First-principles data

Within optB88-vdW//r2SCAN+rVV10, aniline adsorbed on 0.50 ML O/W(110) in the (2×1) phase (3-fold hollow sites) (1.13 nm² cell) (remark: not checked against measurements) is found to have an adsorption energy for molecular (undissociated) adsorption, negative if favourable of -1.31 eV.
Tricarbonyl(trimethylenemethane)ruthenium adsorbed on a full inhibitor layer of HCOOH (bound by HCOOH + OH* → CHO2* + H2O; 4.1 per nm²) on a-SiO2 with a surface OH coverage of 4.1 per nm² (1.45 nm² cell) was studied in rev-vdW-DF2//r2SCAN+rVV10 (remark: not checked against measurements; one patch of a glass that a learned potential made; the slab has a lower form), where its adsorption energy for molecular (undissociated) adsorption, negative if favourable equals -0.47 eV.
Within optB88-vdW//r2SCAN+rVV10, (benzene)(1,3-cyclohexadiene)ruthenium adsorbed on a full inhibitor layer of acetylacetone (enol) (bound by Hacac → C5H7O2* + ½ H2; 2.5 per nm²) on bare Ru(0001) surface (1.57 nm² cell) (remark: not checked against measurements) is found to have an adsorption energy for molecular (undissociated) adsorption, negative if favourable of -1.02 eV.
WOCl4 adsorbed on amorphous Si3N4 with 4.3 NH2 and 4.3 NH per nm² (1.16 nm² cell) was studied in HSE06-D3(BJ)//r2SCAN+rVV10 (remark: not checked against measurements; includes a surface proton's move; one patch of a glass that a learned potential made; the slab has a lower form), where its adsorption energy for molecular (undissociated) adsorption, negative if favourable equals -2.28 eV.
Within r2SCAN+rVV10, dichlorobis(cyclopentadienyl)hafnium adsorbed on clean (001) surface of C54-TiSi2 (1.57 nm² cell) (remark: not checked against measurements; the adsorbed molecule has a nearly broken bond; the slab has a lower form) is found to have an adsorption energy for molecular (undissociated) adsorption, negative if favourable of -2.38 eV.
Bis(cyclopentadienyl)dihydridomolybdenum adsorbed on a full inhibitor layer of acetic acid (bound by AcOH + OH* → C2H3O2* + H2O; 5.4 per nm²) on amorphous Al2O3 with 7.2 OH per nm² (1.11 nm² cell) was studied in rev-vdW-DF2//r2SCAN+rVV10 (remark: not checked against measurements; one patch of a glass that a learned potential made; the reference layer relaxed to a lower form; the slab has a lower form), where its adsorption energy for molecular (undissociated) adsorption, negative if favourable equals -0.54 eV.
Tetrakis(dimethylamido)hafnium adsorbed on a full inhibitor layer of butanethiol (bound by BuSH + OH* → C4H9S* + H2O; 3.1 per nm²), less one molecule per cell, on a-Ta2O5 with a surface OH coverage of 4.7 per nm² (1.27 nm² cell) was studied in r2SCAN+rVV10 (remark: not checked against measurements; one patch of a glass that a learned potential made; the slab has a lower form), where its adsorption energy for molecular (undissociated) adsorption, negative if favourable equals -1.63 eV.
(ethylcyclopentadienyl)(pyrrolyl)ruthenium adsorbed on TiN(111) covered by a complete O layer continuing the N sublattice, with H on one third of the O atoms (0.93 nm² cell) was studied in RPBE//r2SCAN+rVV10 (remark: not checked against measurements), where its adsorption energy for molecular (undissociated) adsorption, negative if favourable equals -0.06 eV.
H2 adsorbed on Cu2O(100) with 5.6 bridging OH per nm² (a model of copper's native oxide), carrying the product of Ru(tmm)(CO)3 → Ru(tmm)(CO)2* + CO (1.43 nm² cell) was studied in HSE06-D3(BJ)//r2SCAN+rVV10 (remark: not checked against measurements; the precursor's own reaction is doubtful), where its adsorption energy for molecular (undissociated) adsorption, negative if favourable equals -0.11 eV.
Bis(ethylcyclopentadienyl)ruthenium adsorbed on a full inhibitor layer of butylphosphonic acid (bound by BuPO3H2 + OH* → PC4H10O3* + H2O; 1.4 per nm²) on amorphous WO3 with 4.1 OH/nm² (model of the native oxide on W) (1.46 nm² cell) was studied in rev-vdW-DF2//r2SCAN+rVV10 (remark: not checked against measurements; its electronic state is in doubt; one patch of a glass that a learned potential made), where its adsorption energy for molecular (undissociated) adsorption, negative if favourable equals -0.86 eV.
Within HSE06-D3(BJ)//r2SCAN+rVV10, H2 adsorbed on hydroxylated monoclinic ZrO2(-111), with 4.5 bridging OH per nm², carrying the product of O-H* + Ru(tmm)(CO)3 → O-Ru(CO)3(tmm·H)* (1.33 nm² cell) (remark: not checked against measurements) is found to have an adsorption energy for molecular (undissociated) adsorption, negative if favourable of -0.15 eV.
Within r2SCAN+rVV10, tricarbonyl(trimethylenemethane)ruthenium adsorbed on a full inhibitor layer of ethanol (bound by EtOH + OH* → C2H5O* + H2O; 5.9 per nm²), less one molecule per cell, on a-HfO2 with a surface OH coverage of 6.7 per nm² (1.19 nm² cell) (remark: not checked against measurements; one patch of a glass that a learned potential made) is found to have an adsorption energy for molecular (undissociated) adsorption, negative if favourable of -0.67 eV.
Within rev-vdW-DF2//r2SCAN+rVV10, bis(ethylcyclopentadienyl)ruthenium adsorbed on a full inhibitor layer of iodoethane (bound by EtI → C2H5* + I*; 2.7 per nm²), less one molecule per cell, on bare Cu(111) (1.48 nm² cell) (remark: not checked against measurements) is found to have an adsorption energy for molecular (undissociated) adsorption, negative if favourable of -0.93 eV.
Within r2SCAN+rVV10, H2O adsorbed on a full inhibitor layer of butylphosphonic acid (bound by BuPO3H2 → PC4H10O3* + ½ H2; 5.9 per nm²) on bare Mo(110) (1.54 nm² cell) (remark: this method missed its lab check on layers' densities and losses; includes a rearrangement of the surface) is found to have an adsorption energy for molecular (undissociated) adsorption, negative if favourable of -0.17 eV.